At the r2SCAN level, a manganese interstitial in Ta$_{5}$N$_{6}$ (P6$_{3}$/mcm) (remark: a structure wasn't relaxed in its final electronic state) shows a Bader charge of Mn of 1.35 e, a magnetic moment of Mn of 4.04 μB, a relaxation volume of 6.0 Å³ and a shortest Mn-N distance of 2.17 Å.

At the r²SCAN (VASP) level, Mn replacing Ga at the coherent twin interface with (111) twin plane in GaAs (gallium arsenide) (F-43m) (ortho-twin, in the -1 charge state) shows a Bader charge of Mn (on the site nearest the fault plane) of 0.9 e, a shortest Mn-As distance (on the site nearest the fault plane) of 2.487 Å, a displacement of Mn off its site (on the site nearest the fault plane) of 0.01 Å, a Bader charge of Mn (far from the fault) of 0.9 e, a shortest Mn-As distance (far from the fault) of 2.483 Å and a displacement of Mn off its site (far from the fault) of 0.02 Å.

According to r2SCAN, Mn on Mo's site in Mo (Im-3m) (108-site supercell) has a Bader charge of Mn of 0.26 e, a shortest Mn-Mo distance of 2.75 Å, a displacement of Mn off the lattice site of 0.00 Å, a coordination number of Mn of 8, a relaxation volume of -1.6 Å³ and an isotropic value of the elastic dipole tensor of -2.8 eV.

According to r2SCAN, manganese interstitial migration in Ti$_{3}$SiC$_{2}$ (titanium silicon carbide) (P6$_{3}$/mmc) has a Bader charge of Mn (in the lowest state) of -0.46 e, a magnetic moment of Mn (in the lowest state) of 2.09 μB, a relaxation volume (in the lowest state) of 10.6 Å³, a shortest Mn-Si distance (in the lowest state) of 2.23 Å and a shortest Mn-Ti distance (in the lowest state) of 2.51 Å.